DFT results

Task: estimate the HSE06 result for a (101) film of AgPt4 (~10 Å thick ({531} of the parent cubic lattice), outermost Pt replaced by Rh) (remark: doubtful).
Answer: magnetic moment 0.5 Bohr magnetons per atom

Q: What does PBEsol give for an AuEuAs(11-20) slab [No. 194] (film thickness 6.6 Å)?
A: The magnetic moment is 2.3 Bohr magnetons per atom.

Task: estimate the r2SCAN+rVV10 result for a ZnPdRhFe(110) slab [No. 216] (film thickness 4.2 Å).
Answer: magnetic moment 1.1 Bohr magnetons per atom

Q: What does r2SCAN give for Pt3CoFe4 [No. 139]?
A: The magnetic moment is 1.9 Bohr magnetons per atom.

Q: What does LDA give for an AlCu2Co2(001) slab [No. 139] (film thickness 14.2 Å)?
A: The magnetic moment is 0.3 Bohr magnetons per atom.

Q: What does PBEsol give for InPt2Tb [No. 194]?
A: The magnetic moment is 1.5 Bohr magnetons per atom.

Task: estimate the PBEsol result for Mn4GeS8 [F-43m].
Answer: magnetic moment 0.3 Bohr magnetons per atom

Task: estimate the PBEsol+SOC result for the (100) surface of DyNiSb2 [P4/nmm] (4.3 Å film).
Answer: magnetic moment 1.1 Bohr magnetons per atom

Task: estimate the r2SCAN result for PdCrV2 [No. 40] (remark: doubtful).
Answer: magnetic moment 0.1 Bohr magnetons per atom

Q: What does r2SCAN+rVV10 give for trimanganese dinitride [No. 167]?
A: The magnetic moment is 1.8 Bohr magnetons per atom.

Q: What does HSE06 give for a PdPtFeV(100) slab [No. 119] (film thickness 3.8 Å)?
A: The magnetic moment is 1.6 Bohr magnetons per atom.

Q: What does r2SCAN+D3(BJ) give for a sheet of VHfS2Se2 [No. 8] (layer count 1)?
A: The magnetic moment is 0.2 Bohr magnetons per atom.